Computed values

crystal & space group & functional & remark & K/G & longitudinal sound velocity [km/s] & transverse elastic wave velocity v$_t$ [km/s] & mean acoustic wave velocity [km/s] & Debye temperature T$_D$ [K] & minimum lattice thermal conductivity κ$_{min}$ [W m⁻¹ K⁻¹] \\
\hline
Ga$_8$Ir$_3$Tb$_3$ & Immm & r²SCAN & metallic, and in good metals electrons carry most of the heat & 1.79 & 4.26 & 2.41 & 2.68 & 305 & 0.74 \\
FeAs2O6 & C2/m & r2SCAN+U & - & 2.15 & 6.94 & 3.72 & 4.15 & 570 & 1.7 \\
Ni$_{17}$Ca$_5$Ge$_8$ & Amm2 & r²SCAN & metallic, and in good metals electrons carry most of the heat & 2.28 & 5.36 & 2.82 & 3.16 & 382 & 1.0 \\
Mn4AsP3 & Pmm2 & r²SCAN & metallic, and in good metals electrons carry most of the heat & 1.26 & 5.11 & 3.17 & 3.50 & 422 & 1.0 \\